Calculated properties

1. low-cristobalite SiO2(101) (single-silanol coverage: 4.9 nm⁻²), band of the O-H stretch of OH bonded to Hf (the 2nd highest in wavenumber of 3 such; one mode per cell) at the reacting site before the step Hf-O-H* + SiH(NMe2)3 → Hf-O-SiH(NMe2)2* + HNMe2 (earlier: HfCl4 binds at O-H and loses Cl as HCl, then H2O replaces the grafted group's Cl with OH, releasing HCl (three times)), computational cell 1.6 nm² in area: PBEsol (remark: not checked against measurements) IIR per cell (E ⊥ surface) 0.8 km/mol